First-principles data

Within ωB97M-V/SMD//B3LYP-D4, the reaction intermediate for cleavage of the Ti–O bond in Ti(OH)₃-OTi(OH)₃ (TiO₂ cluster model) by HCl in aqueous solution (3 further explicit waters, etchant at 1 mol/L, its parts already together, a path on which the metal first binds the new group; at this point: with the bond whole and a new group other than water on the metal) is found to have a Wiberg index of the scissile Ti–O bond to the leaving group of 0.64, an IAO charge on the central Ti atom of 1.32 e, an IAO atomic charge on the departing O atom of -0.71 e and a Ti-Cl Wiberg bond order (new bond) of 0.58.